Calculated properties

Task: estimate the transition-state theory on rev-vdW-DF2//r²SCAN+rVV10 result for tetrakis(dimethylamido)titanium adsorbed on a full inhibitor layer of acetic acid (bound by AcOH + NH2* → C2H3O2* + NH3; 4.3 per nm²) on a-Si3N4 with 4.3 NH2/nm² and 4.3 NH/nm² (A = 1.16 nm², P = 10 Pa) (remark: not checked against measurements; one patch of a glass that a learned potential made; the slab has a lower form; with estimated vibrations).
Answer: log10(equilibrium coverage) of the molecularly adsorbed species at 250 °C, as a fraction of sites and with reactions neglected -8.7

Q: What does transition-state theory on rev-vdW-DF2//r²SCAN+rVV10 give for dicarbonyl(methylcyclopentadienyl)(nitrosyl)molybdenum adsorbed on a full inhibitor layer of acetylacetone (enol) (bound by Hacac → C5H7O2* + ½ H2; 3.4 per nm²), less one molecule per cell, on pristine (100) surface of TiN (A = 1.78 nm², P = 10 Pa) (remark: not checked against measurements; it binds more strongly between the inhibitors; with estimated vibrations)?
A: The log10(equilibrium coverage) of the molecularly adsorbed species at 250 °C, as a fraction of sites and with reactions neglected is -10.5.

Task: estimate the transition-state theory on rev-vdW-DF2//r²SCAN+rVV10 result for HfCl4 adsorbed on a full inhibitor layer of 1,2,4-triazole (bound by triazole + OH* → C2H2N3* + H2O; 3.4 per nm²) on amorphous SiO2 surface with an OH density of 4.1 nm⁻² (A = 1.45 nm², P = 10 Pa) (remark: not checked against measurements; one patch of a glass that a learned potential made; the slab has a lower form; with estimated vibrations).
Answer: log10(equilibrium coverage) of the molecularly adsorbed species at 250 °C, as a fraction of sites and with reactions neglected -0.9

Q: What does transition-state theory on optB88-vdW//r²SCAN+rVV10 give for tricarbonyl(1,3-cyclohexadiene)ruthenium adsorbed on a full inhibitor layer of butanal (bound by butanal → C4H7O* + ½ H2; 3.8 per nm²) on bare Ru(0001) slab (A = 1.57 nm², P = 10 Pa) (remark: not checked against measurements; with estimated vibrations)?
A: The log10(equilibrium coverage) of the molecularly adsorbed species at 250 °C, as a fraction of sites and with reactions neglected is -6.6.